Compound  Symmetry  Theory  ε1 at 633 nm  Imaginary part of the dielectric constant at a wavelength of 633 nm
Co₂MnZn₂  R-3m, rhombohedral  DFT-r2SCAN  2.6  16
CoGaTi  P-62m, hexagonal  DFT-r2SCAN  10  32
LaPd2P2  I4/mmm  DFT-r2SCAN  1.4  11
Ca₃Ga₃NiSi₂  P-62m, hexagonal  DFT-r2SCAN  5.2  31
GaNi₂  P-3m1, trigonal  DFT-r2SCAN  -6.8  14
Ag₈Au₂Sn  C2/m, monoclinic  DFT-r2SCAN  -18  8.3
Fe₂HfNb  Fm-3m, cubic  DFT-r2SCAN  3.7  31
AlRhZr  P-62m, hexagonal  DFT-r2SCAN  6.7  27
Ag₄Au₅  I4/mmm, tetragonal  DFT-r2SCAN  -15  2.4
Ce₂In₈Ir  P4/mmm, tetragonal  DFT-r2SCAN  -5.0  22
Ca₃Pt₂Sr  Pmc2₁, orthorhombic  DFT-r2SCAN  -8.9  12
Cu₄NiSc₅  P4/mmm, tetragonal  DFT-r2SCAN  -2.3  6.4
Sr2Au4SnGe3  P-4m2  DFT-r2SCAN  -3.4  11
La2N  R-3m  r2SCAN+rVV10  -4.7  9.9
MnMoNbW  F-43m, cubic  DFT-r2SCAN  -0.50  36
LaPt₂Y₂  P4/mbm, tetragonal  DFT-r2SCAN  -6.0  19
Ba₂Pd₃Zn₅  Ibam, orthorhombic  DFT-r2SCAN  -11  16
ScHfCu2Al4  Amm2  DFT-r2SCAN  1.7  22
CSbY₂  P6₃/mmc, hexagonal  DFT-r2SCAN  2.0  12
Au₂InY  P6₃/mmc, hexagonal  DFT-r2SCAN  0.53  12
La2PdAl10  I4/mmm  DFT-r2SCAN  -3.8  29
Pd₂PtZn₄  Cmmm, orthorhombic  DFT-r2SCAN  -11  12
Ga₆NiSr  P4/mmm, tetragonal  DFT-r2SCAN  -1.4  22
ScHfZr2N  P4/mmm  DFT-r2SCAN  0.26  14
Ag₂AlAu₈  C2/m, monoclinic  DFT-r2SCAN  -15  4.8
Y4P3  R-3m  r2SCAN+rVV10  1.2  6.1
NiTa₅  C2/m, monoclinic  DFT-r2SCAN  -8.9  28
Mg₂Pd₄Sn₃  C2/m, monoclinic  DFT-r2SCAN  -4.9  15
Ag₈Bi₃Ca  P3m1, trigonal  DFT-r2SCAN  -4.9  27
MnNiRuSn  F-43m, cubic  DFT-r2SCAN  2.9  19
Hf₂Ir₄MgZr  R-3m, rhombohedral  DFT-r2SCAN  0.41  13
Al₈Ir₄V₃  Pm-3m, cubic  DFT-r2SCAN  -1.3  12